{"formula": "clean W(110) compared with amorphous SiO2 with an OH density of 4.1 nm⁻²", "case": "initial uptake of (cyclopentadienyl)tris(dimethylamido)hafnium after the inhibitor C6H6 (100 Pa; a full layer wherever it stays), P_prec = 10 Pa", "xc": "transition-state theory on r²SCAN+rVV10 (no better than guessing on published processes)", "remark": "this method missed its lab check on sticking probabilities; first steps on ideal surfaces, not a film's selectivity; one patch of a glass that a learned potential made; the slab has a lower form; this approach missed its lab check on selectivity; uptake on W(110) is rough", "log10 uptake rate on W(110) minus log10 uptake rate on SiO2 at 150 °C": -18.0, "log10 uptake rate on W(110) minus log10 uptake rate on SiO2 at 250 °C": -16.7, "log10 uptake rate on W(110) minus log10 uptake rate on SiO2 at 350 °C": -15.8}